{"formula": "Y₂CoGe₃", "sg": "Cm", "xc": "N12", "D(E) averaged from about 0.2 eV below to about 0.2 eV above EF [states/eV per atom]": 0.580}
{"formula": "TaGa₂Al₃", "sg": "P4̄m2", "xc": "HISS", "D(E) averaged from about 0.2 eV below to about 0.2 eV above EF [states/eV per atom]": 0.348}
{"formula": "Zr₄P₂Se₃S", "sg": "Pm", "case": "-2.25% uniaxial deformation along [100], cell otherwise fixed", "xc": "r²SCAN", "remark": "doubtful", "D(E) averaged from about 0.2 eV below to about 0.2 eV above EF [states/eV per atom]": 0.323}
{"formula": "CaZr2Ru2", "sg": "I4/mmm", "xc": "r2SCAN+rVV10", "D(E) averaged from about 0.2 eV below to about 0.2 eV above EF [states/eV per atom]": 0.583}
{"formula": "VAg₂", "sg": "Cmcm", "xc": "BLYP", "remark": "not the ground state", "D(E) averaged from about 0.2 eV below to about 0.2 eV above EF [states/eV per atom]": 0.987, "spin polarization near the Fermi level [%]": 49.75, "largest atomic spin magnetic moment [μ_B]": 1.752}
{"formula": "CaCdGe", "sg": "P4/nmm", "xc": "r2SCAN-L", "D(E) averaged from about 0.2 eV below to about 0.2 eV above EF [states/eV per atom]": 0.179}
{"formula": "BaPt2As2", "sg": "I4/mmm", "xc": "HISS", "D(E) averaged from about 0.2 eV below to about 0.2 eV above EF [states/eV per atom]": 0.368}
{"formula": "LaHg₃Al", "sg": "I4mm", "case": "fixed LaZn₃Al cell", "xc": "HSE06", "D(E) averaged from about 0.2 eV below to about 0.2 eV above EF [states/eV per atom]": 0.295}
{"formula": "ScPtAgIn", "sg": "F4̄3m", "xc": "HSE06", "D(E) averaged from about 0.2 eV below to about 0.2 eV above EF [states/eV per atom]": 0.402, "Fermi-surface average of vF [10⁵ m/s]": 7.113, "VRH shear modulus G [GPa]": 38.54, "VRH Young's modulus [GPa]": 104.7, "single-crystal elastic constant C11 [GPa]": 144.3, "single-crystal elastic constant C12 [GPa]": 112.4}
{"formula": "TaIr", "sg": "Cmmm", "xc": "LDA", "D(E) averaged from about 0.2 eV below to about 0.2 eV above EF [states/eV per atom]": 0.763, "Fermi-surface average of vF [10⁵ m/s]": 4.686}
{"formula": "Ta₃W₂Ni", "sg": "P4/mmm", "xc": "PBEsol", "D(E) averaged from about 0.2 eV below to about 0.2 eV above EF [states/eV per atom]": 1.048, "VRH shear modulus G [GPa]": 72.48, "VRH Young's modulus [GPa]": 197.9, "single-crystal elastic constant C11 [GPa]": 349.3, "single-crystal elastic constant C12 [GPa]": 224.6, "single-crystal elastic constant C13 [GPa]": 172.8}
{"formula": "LuCuAl", "sg": "P6₃mc", "case": "fixed LuCuSn cell", "xc": "BEEF-vdW", "D(E) averaged from about 0.2 eV below to about 0.2 eV above EF [states/eV per atom]": 0.627}
{"formula": "SrGaN", "sg": "P4/nmm", "xc": "HSE06", "D(E) averaged from about 0.2 eV below to about 0.2 eV above EF [states/eV per atom]": 0.148}
{"formula": "Sr₃ZnMg₃Si₂", "sg": "P6̄2m", "xc": "PBEsol+D3(BJ)", "D(E) averaged from about 0.2 eV below to about 0.2 eV above EF [states/eV per atom]": 0.751}
{"formula": "SnSTe", "sg": "C2/m", "case": "ε_biax = -1.6% in the (100) plane", "xc": "r2SCAN+rVV10", "D(E) averaged from about 0.2 eV below to about 0.2 eV above EF [states/eV per atom]": 0.173, "strain energy [meV per atom]": 5.150, "average in-plane stress (σxx + σyy)/2 (tensile > 0) [GPa]": -1.783}
{"formula": "VWN", "sg": "P31m", "xc": "r²SCAN", "D(E) averaged from about 0.2 eV below to about 0.2 eV above EF [states/eV per atom]": 0.685}
{"formula": "Sn₃Ge₅", "sg": "P4̄m2", "case": "+1.5% biaxial strain in (110), no Poisson relaxation", "xc": "r²SCAN", "D(E) averaged from about 0.2 eV below to about 0.2 eV above EF [states/eV per atom]": 0.037, "strain energy [meV per atom]": 4.922, "average in-plane stress (σxx + σyy)/2 (tensile > 0) [GPa]": 1.867}
{"formula": "AuPdSn", "sg": "F4̄3m", "case": "fixed AuInSn cell", "xc": "HSE06", "D(E) averaged from about 0.2 eV below to about 0.2 eV above EF [states/eV per atom]": 0.419, "Fermi-surface average of vF [10⁵ m/s]": 10.24}
{"formula": "HfCuSn", "sg": "P6₃mc", "xc": "r2SCAN+SOC", "D(E) averaged from about 0.2 eV below to about 0.2 eV above EF [states/eV per atom]": 0.350}
{"formula": "1T-vanadium(IV) selenide", "sg": "P3̄m1", "case": "[11̄00], [112̄0] shear strain component = +4.5%", "xc": "BEEF-vdW", "D(E) averaged from about 0.2 eV below to about 0.2 eV above EF [states/eV per atom]": 0.523, "Fermi-surface average of vF [10⁵ m/s]": 2.621, "spin polarization near the Fermi level [%]": 13.77, "largest atomic spin magnetic moment [μ_B]": 0.923, "strain energy [meV per atom]": 5.417, "shear stress τ [GPa]": 1.770}
{"formula": "MgCuZn2", "sg": "Cmmm", "case": "on the lattice of MgAgZn2", "xc": "PBEsol", "D(E) averaged from about 0.2 eV below to about 0.2 eV above EF [states/eV per atom]": 0.305, "Fermi-surface average of vF [10⁵ m/s]": 10.24, "polarization-averaged intraband plasma energy [eV]": 8.405, "mean ρ0 × λ over crystal directions [10⁻¹⁶ Ω m²]": 8.428}
{"formula": "Sc3P2Se", "sg": "Immm", "case": "on the lattice of Sc3As2Se", "xc": "AM05", "D(E) averaged from about 0.2 eV below to about 0.2 eV above EF [states/eV per atom]": 0.316}
{"formula": "Zn₃C", "sg": "R3̄m", "xc": "r²SCAN", "D(E) averaged from about 0.2 eV below to about 0.2 eV above EF [states/eV per atom]": 0.313, "Fermi-surface average of vF [10⁵ m/s]": 8.403, "polarization-averaged intraband plasma energy [eV]": 7.174, "bare in-plane plasma frequency ωp,ab [eV]": 7.622, "Drude plasma energy ħω_p along the c axis [eV]": 6.181, "mean ρ0 × λ over crystal directions [10⁻¹⁶ Ω m²]": 9.389}
{"formula": "HfTa₂N", "sg": "P4/nmm", "xc": "HSE06", "D(E) averaged from about 0.2 eV below to about 0.2 eV above EF [states/eV per atom]": 0.448}
{"formula": "MgAu₂Ga", "sg": "P4/mmm", "xc": "TM", "D(E) averaged from about 0.2 eV below to about 0.2 eV above EF [states/eV per atom]": 0.281}
{"formula": "CV₂", "sg": "P3̄m1", "case": "uniaxial [0001] strain of +2%", "xc": "SCAN", "D(E) averaged from about 0.2 eV below to about 0.2 eV above EF [states/eV per atom]": 0.413, "Fermi-surface average of vF [10⁵ m/s]": 2.250, "strain energy [meV per atom]": 4.905, "applied uniaxial stress (σ > 0 for tension) [GPa]": 8.189}
{"formula": "Au (gold)", "sg": "Fm3̄m", "case": "+1.5% uniaxial deformation along [111], cell otherwise fixed", "xc": "HSE06", "D(E) averaged from about 0.2 eV below to about 0.2 eV above EF [states/eV per atom]": 0.237, "Fermi-surface average of vF [10⁵ m/s]": 16.26, "strain energy [meV per atom]": 2.732, "applied uniaxial stress (σ > 0 for tension) [GPa]": 2.838}
{"formula": "V2Ag3", "sg": "I4/mmm", "xc": "WC", "D(E) averaged from about 0.2 eV below to about 0.2 eV above EF [states/eV per atom]": 1.168}
{"formula": "Ti₃Ru", "sg": "Immm", "case": "ε_biax = -1% in the (001) plane", "xc": "PBEsol", "D(E) averaged from about 0.2 eV below to about 0.2 eV above EF [states/eV per atom]": 1.093, "Fermi-surface average of vF [10⁵ m/s]": 2.799, "strain energy [meV per atom]": 2.809, "average in-plane stress (σxx + σyy)/2 (tensile > 0) [GPa]": -2.983}
{"formula": "Sc4Ge2Br3Cl", "sg": "Cm", "xc": "r2SCAN+D3(BJ)", "D(E) averaged from about 0.2 eV below to about 0.2 eV above EF [states/eV per atom]": 0.108}
{"formula": "TaMo5Ir2", "sg": "P-4m2", "xc": "r²SCAN", "D(E) averaged from about 0.2 eV below to about 0.2 eV above EF [states/eV per atom]": 1.017}
{"formula": "RuPd5", "sg": "P-62m", "xc": "WC", "D(E) averaged from about 0.2 eV below to about 0.2 eV above EF [states/eV per atom]": 1.923}